Simulation summary

Formula	Space group	Case	Functional	Remark	ΔE$_{f}$ [eV/atom]	lab value
Pd$_{2}$GeSi	Pmn2$_{1}$	-	MACE-MPA-0 (machine-learned potential)	-	-0.50	-
GaAlS$_{3}$	Cm	-	PBEsol	-	-0.84	-
Mg4PbP2Sb2	P4/mmm	-	r²SCAN+D3(BJ)	doubtful: it includes the strain energy of another functional's geometry	-0.29	-
MoSeTe	P$\bar{6}$m2	P-6m2 order with 7% unlike pairs	optB88-vdW	doubtful: it includes the strain energy of another functional's geometry	-0.37	-
LiNiGa	P$\bar{6}$2m	-	MS2	doubtful: it includes the strain energy of another functional's geometry	-0.22	-
rock-salt ZrN	-	-	PBE	-	-1.76	formation enthalpy = -1.908 eV/atom (cubic, 298 K)
GaAlAsSb	Pm	-	PBE	-	-0.25	-
HfTi$_{2}$NbSi$_{4}$	Pmmm	-	LAK	doubtful: it includes the strain energy of another functional's geometry	-0.35	-
Mn$_{2}$SSe	C2/m	-	PBEsol	-	-0.40	-
TaSi	Cmmm	-	PBEsol	doubtful: it includes the strain energy of another functional's geometry	-0.29	-
BaSnTi$_{2}$O$_{6}$	P4/mmm	-	r2SCAN	-	-2.91	-
MgCd$_{2}$Zn$_{2}$Te$_{5}$	R3m	-	PBE	-	-0.53	-